{"formula": "InAs", "sg": "F-43m, cubic", "case": "γ-line for a rigid shift of 1/2[1-10] on the (111) plane, on the shuffle plane, slip plane stretched equibiaxially by 2%", "xc": "LDA on r2SCAN geometries", "remark": "not checked against measurements", "unstable SFE with out-of-plane relaxation only [mJ/m²]": 823}
{"formula": "aqueous conversion of [Co(C3H2O4)(OH)(H2O)3]⁻ (octahedral, quartet, ligand bound by 2 carboxyl O) to [Co(C3H2O4)(OH)(H2O)]⁻ (tetrahedral, quartet, ligand bound by 2 carboxyl O)", "case": "balanced by liquid water; ligand, in any protonation state: malonate", "xc": "LC-ωPBE-D3(BJ)/SMD//B3LYP-D4 with no outer waters", "remark": "not checked against measurements", "ΔG°(25 °C) [kJ/mol]": -24.9}
{"formula": "alpha-quartz SiO2", "case": "germanium-for-silicon substitution next to a vacant silicon site (GeSi–VSi), defect charge of 0", "xc": "r2SCAN", "Bader charge of one O atom 4.2 Å from the defect center [e]": -1.63, "Bader charge of one O atom 4.3 Å from the defect center [e]": -1.62, "Bader charge of one Si atom 4.4 Å from the defect center [e]": 3.26, "Bader charge of one Si atom 4.6 Å from the defect center [e]": 3.25, "Bader charge of one Si atom 5.2 Å from the defect center [e]": 3.26}
{"formula": "F-43m phase of SiGe with P-for-Si substitution at 6.25% of the Si positions (doping level 1.5×10²¹ cm⁻³)", "case": "atomically ordered alloy, neutral dopants on a regular lattice, r2SCAN cell of the dopant-free crystal, SOC off", "xc": "TASK on r2SCAN geometries", "remark": "not checked against measurements", "energy of the L valley above the CBM (undoped) [eV]": 0.541}
{"formula": "4H-SiC", "case": "chlorine-for-carbon substitution (ClC), 4H polytype, charge +2, spin 1/2, on the hexagonal site of C, about Cs symmetry, nucleus: Si with 3 C at 1.83 Å, 1 Cl at 2.50 Å and 3 Si at 2.62 to 2.63 Å, with the most spin", "xc": "HSE06", "remark": "the isotropic part lacks core polarization", "smallest-magnitude principal value of the ²⁹Si hyperfine tensor [MHz]": -76.6, "²⁹Si A-tensor principal component of second-largest magnitude [MHz]": -76.7, "²⁹Si A-tensor eigenvalue of greatest magnitude [MHz]": -215}
{"formula": "AlN(10-10), with one NH2 on each top Al and one H on each top N", "case": "band of the symmetric N-H stretch of weakly hydrogen-bonded NH2 bonded to Al and Mo (one mode per cell) at the reacting site after the step N-H* + MoO2Cl2 → N-MoO2Cl* + HCl, 0.9 nm² cell", "xc": "rev-vdW-DF2", "remark": "the product may have lower forms", "avg. bond length (stretching bonds) [Å]": 1.032}
{"formula": "atomic Cl adsorbed on chlorinated rutile TiO2(110), with 2.6 terminal Cl and 2.6 bridging Cl per nm²", "case": "coverage 0.87 per nm²", "xc": "r2SCAN+rVV10", "remark": "a bond of the surface opens", "shortest bond length between an Cl atom of the adsorbate and an Ti atom of the surface [Å]": 2.39}
{"formula": "gas-phase dissociative electron attachment e⁻ + Si(NMe2)(OH) → Si(OH)⁻ + NMe2", "xc": "CCSD(T)//ωB97X-D3(BJ)", "remark": "not checked against measurements", "thermochemical reaction threshold ΔE(0 K) [eV]": 3.65}